When NbW2B6 in R-3m is calculated with PBEsol, the density of states N(E) averaged over approximately EF ± 0.2 eV is 0.322 states/eV per atom.
We ran r2SCAN on WPd8 in I4/mmm (on the lattice of WRu8) and found that its density of states N(E) averaged over approximately EF ± 0.2 eV is 0.642 states/eV per atom, its shear modulus (VRH average) is 98.84 GPa, its Young's modulus (Voigt–Reuss–Hill average) is 267.3 GPa, its elastic tensor component C11 is 454.1 GPa, its elastic tensor component C12 is 181.7 GPa and its elastic tensor component C13 is 265.1 GPa.
We ran mBEEF on yttrium hexaboride (YB6) in Pm-3m (+1% uniaxial strain along [111]) and found that its density of states N(E) averaged over approximately EF ± 0.2 eV is 0.118 states/eV per atom, its energy difference ΔE with respect to the unstrained lattice is 0.283 meV/atom and its uniaxial stress (tension positive) is 1.004 GPa.
When ZrCoNiZn in F222 is calculated with LDA, the density of states N(E) averaged over approximately EF ± 0.2 eV is 0.686 states/eV per atom and the average Fermi velocity is 3.141 10⁵ m/s.